Simulation summary

crystal  space group  system  functional  remark  result  experiment
Cu3Au-type PtCu3  -  iron dopant on a platinum site (FePt), 1 out of 8  PBEsol  -  substitution energy 1.30 eV  -
monoclinic InGaS2  C2/c, #15  (100)-oriented surface, t_film = 11.7 Å  WC  -  γ_surf 0.08 J/m^2  -
PbSnSe2  Cmmm  (100) surface, 10.6 Å film  BEEF-vdW  -  calculated electronic band gap 0.00 eV  -
diaspore-type HGaO2  -  (010)-oriented surface, t_film = 5.9 Å  PBEsol  -  conduction band minimum below the vacuum level 4.45 eV  -
monoclinic V7W2Mo2  C2/m, #12  (001)-oriented surface, t_film = 17.1 Å  optPBE-vdW  -  DOS within ~0.2 eV of EF 0.979 states/eV per atom  -
HfSn3S5Se3  Pm  sheet, 1 layer  r2SCAN+rVV10+SOC  -  conduction band minimum below the vacuum level 5.71 eV  -
monoclinic NaRuPb2O6  P2_1/c, #14  (001)-oriented surface, t_film = 4.0 Å  HSE06  -  calculated electronic band gap 1.57 eV  -
monoclinic FrAlPo2  C2/c, #15  -  HSE06  -  minimum nearest-neighbour distance 2.719 Å  -
tetragonal K2NaScF6  I4/m, #87  (100)-oriented surface, t_film = 8.9 Å  LDA  doubtful: it includes the strain energy of another functional's geometry  γ_surf 0.72 J/m^2  -
monoclinic LaCu2F6  C2/m, #12  (010)-oriented surface, t_film = 4.1 Å  r2SCAN  -  magnetic moment per atom 0.11 Bohr magnetons per atom  -
hexagonal Y3IrNi2Al3  P-62m, #189  -  r2SCAN  -  enthalpy of formation -0.72 eV per atom  -
tetragonal Mg3IrAu2  P4/mmm, #123  (110)-oriented surface, t_film = 8.8 Å  HSE06  -  calculated electronic band gap 0.00 eV  -
hexagonal LiCl  P6_3/mmc, #194  -  PBEsol  -  unit-cell edge length a 3.537 Å; cell parameter along the c axis 5.971 Å  -
VMoPt12Pd2  I4/mmm  -  r2SCAN  -  crystallographic density Dx 18.65 g/cc; average nearest-neighbor distance ⟨dNN⟩ 2.730 Å; unit-cell edge length a 5.541 Å; cell parameter along the c axis 15.66 Å; avg. distance from V to its 12 NNs 2.733 Å; avg. distance from Mo to its 12 NNs 2.742 Å  -
monoclinic Ag3Sc2AlO6  C2/m, #12  -  PBEsol  -  calculated electronic band gap 1.97 eV  -
MnGa5  I4/mcm  -  WC  -  DOS within ~0.4 eV of EF 0.591 states/eV per atom; spin polarisation near the Fermi level -36.97 %; largest single-site spin moment (m_max) 2.073 Bohr magnetons  -
monoclinic TiGeO4  P2_1/c, #14  (001)-oriented surface, t_film = 7.4 Å  HSE06  -  conduction band minimum below the vacuum level 4.21 eV  -
hexagonal UPt2Sn  P6_3/mmc, #194  (11-20)-oriented surface, t_film = 10.3 Å  PBEsol  -  DOS within ~0.2 eV of EF 1.737 states/eV per atom; spin polarisation near the Fermi level 50.92 %; largest single-site spin moment (m_max) 1.963 Bohr magnetons  -
monoclinic HgP2  Cm, #8  (11-20)-oriented surface, t_film = 10.0 Å  r2SCAN  doubtful  work function Φ 4.65 eV  -
monoclinic GeSiCSn  Pm, #6  neutral vacancy on the tin sublattice (VSn) (site 1 of 2), 32-atom supercell  PBEsol  -  DOS within ~0.4 eV of EF 0.163 states/eV per atom  -
tetragonal YMn2Ga4  I4/mmm, #139  (101)-oriented surface, t_film = 8.0 Å  HSEsol  doubtful: it includes the strain energy of another functional's geometry  γ_surf 0.96 J/m^2  -
monoclinic NaAlF4  P2_1/m, #11  zinc dopant on an aluminum site (ZnAl), 1 out of 4  HSE06  -  calculated largest energy gap near the Fermi level 7.470 eV; calculated energy of the lowest unoccupied state relative to the highest occupied state 1.209 eV; total spin moment per cell 1 Bohr magnetons; largest single-site spin moment (m_max) 0.278 Bohr magnetons  -
wadsleyite-type Zn2SiO4  -  gallium dopant on a silicon site (GaSi), 1 out of 4  PBEsol+D3(BJ)  doubtful  total spin moment per cell 0.498 Bohr magnetons; largest single-site spin moment (m_max) 0.084 Bohr magnetons  -
Hf3Ti2W  Cmmm  -  WC  -  DOS within ~0.4 eV of EF 1.479 states/eV per atom  -
monoclinic NaAg11Sb4O16  P2, #3  -  HISS  -  calculated electronic band gap 1.97 eV  -
monoclinic HfNb2Sn  P2_1/m, #11  (010)-oriented surface, t_film = 7.2 Å  HSE12s  doubtful: it includes the strain energy of another functional's geometry  γ_surf 2.19 J/m^2  -
orthorhombic Mn3Al3Si2Ge  Fmm2, #42  -  PBEsol  -  GH 136.1 GPa; isotropic Young's modulus in the Voigt–Reuss–Hill (VRH) scheme 324.5 GPa; largest normal-mode wavenumber at the simulation cell's Brillouin-zone center 483.3 1/cm; MnAlSi–MnAlGe mixing energy (I4mm endmembers as reference) 7.201 meV atom⁻¹; Voigt-Reuss-Hill Poisson ratio ν_VRH 0.192; longitudinal wave speed cL in a polycrystal 7.935 km/s  -
Nb2W3Mo4  P-3m1  -  r2SCAN  -  enthalpy of formation -0.10 eV per atom  -
alpha-UO3  P-3m1, #164  -  PBEsol  -  unit-cell edge length a 3.762 Å; cell parameter along the c axis 4.115 Å  a = 3.963, c = 4.16 Å (UO3(I), hexagonal, X-ray diffraction)
tetragonal CsCuF3  I4/mcm, #140  neutral vacancy on the copper sublattice (VCu), 30 atoms per supercell, pure elements as reference  PBEsol  -  E_f 1.65 eV  -
tetragonal Ir5Sn7  I4mm, #107  platinum dopant on an iridium site (PtIr) (9-fold site), 1 out of 15  LDA  doubtful: it includes the strain energy of another functional's geometry  substitution energy -0.36 eV  -
trigonal BaZnS2O8  P-3, #147  neutral vacancy on the sulfur sublattice (VS), 36 atoms per supercell, pure elements as reference  SevenNet-0 (machine-learned potential)  -  E_f 13.38 eV  -